Computed values

According to r²SCAN, C₂MoNb [Pmm2, orthorhombic] has a volume of 11.0 Å³/atom.
At the GGA-PBE level, ThCr2Si2-type As₂BaRu₂ shows a volume of 21.7 Å³/atom.